Simulation summary

r²SCAN gives B2 OsTi (space group Pm-3m) a magnetic moment of 0.00 μB/atom.
r²SCAN+D4 gives Lu2Te3 (space group Fddd) a bulk modulus of 38 GPa.
r²SCAN predicts that the Pt3Ni5(112) surface (space group Immm) has a surface energy of 2.05 J/m2.
r²SCAN+rVV10 gives the MgB7(010) surface (space group Imma) (remark: from the mean of two faces 0.5 eV apart) a semilocal ionisation energy of 4.56 eV and a semilocal electron affinity of 2.90 eV.
r²SCAN predicts that the (01-16) surface of Ni2AlSi3 (space group P-3m1) (no spin) has a surface energy of 1.43 J/m2.
r²SCAN+rVV10 predicts that SnSiI8 (space group P213) has a bulk modulus of 8 GPa.
the study of doping limits (r²SCAN+rVV10, against HSE06's band edges) gives antiperovskite SnSr3O (space group Pm-3m) a n-type doping limit below the conduction-band bottom of -0.63 eV, a p-type doping limit above the valence-band top of -1.27 eV and a lower doping limit of -1.27 eV.
r²SCAN predicts that In4Ni7Ge3 (space group P6/m) has a shear modulus of 46 GPa and a Young's modulus of 123 GPa.
r²SCAN gives Ga2FeMn (space group P4/mmm) a bulk modulus of 122 GPa.
r²SCAN+rVV10 gives CaSr2O3 (space group Fddd) a bulk modulus of 103 GPa.
r²SCAN+rVV10 gives NbRbSe2 (space group R3m) a formation energy of -1.16 eV/atom.
r²SCAN gives NiBe (space group Pm-3m) a mean energy of a set of vacancies of 1.18 eV.
r²SCAN gives Pt2Ni3 (space group R-3m) a largest atomic moment of 1.02 μB, a magnetisation of 0.00 T, a size of the spin polarisation at Fermi level of 0.00 % and a lead of parallel spins over the best other order of -9 meV per magnetic atom.
r²SCAN predicts that Zr18O4N17 (space group C2/m) has a volume of 12.2 Å³/atom.
r²SCAN gives the τ-boride Ni20Ti3B6(111) surface (spin-unpolarized) a surface energy of 2.44 J/m2.
r²SCAN+rVV10 predicts that the (01-12) surface of Ir8As8Te3Se5 (space group R3) has a surface energy of 1.49 J/m2.
r²SCAN+rVV10 gives NiAs-type VP (space group P63/mmc) a formation energy of -0.93 eV/atom. Experimentally, it has a formation enthalpy of -255.2 kJ/mol (298 K).
r²SCAN+rVV10 gives SnCuCsS3 (space group Pm) a volume of 26.8 Å³/atom.
r²SCAN predicts that Al2Ac (space group Fd-3m) has a magnetic moment of 0.00 μB/atom.
r²SCAN gives Nb3Ta2C4 (space group C2/m) a density of 10.37 g/cm³, an energy above competing phases of 35 meV/atom, a cohesive energy of 7.97 eV/atom and a states at Fermi level of 0.28 per eV per atom.
HSE gives ReGa23B8N32 (space group P1) a calculated band gap of 1.84 eV.
r²SCAN predicts that Sc17Mo3TcO36 (space group P1) (remark: the magnetic order is undecided) has a magnetic moment of 0.04 μB/atom.
r²SCAN predicts that Y4O4TeF2 (space group I4/mmm) has a calculated least direct gap of 2.82 eV.
r²SCAN gives GaIr3As2 (space group Pnma) a magnetic moment of 0.00 μB/atom.